First-principles data

1. FeSn4 (space group I4/mmm): DFT-HSE06 volume 22.5 A^3/atom
2. GeF4 (space group I-43m), at 6 GPa: rVV10 volume 12.6 A^3/atom
3. trigonal LaSc₂NO₂ (space group P-3m1): mBEEF volume 13.0 A^3/atom
4. rhombohedral Mg₂Cd₅STe₆ (space group R3m): DFT-r2SCAN volume 33.2 A^3/atom
5. orthorhombic HfSe₂ (space group Fddd): PBE0 volume 26.2 A^3/atom
6. rhombohedral CsK₂LaI₆ (space group R3): DFT-PBEsol volume 50.9 A^3/atom
7. trigonal GeSi₁₀C (space group P3m1), (0001) in-plane biaxial strain of -1%: DFT-r2SCAN volume 18.4 A^3/atom
8. cubic MgIn₃ (space group Pm-3m): SCAN volume 23.7 A^3/atom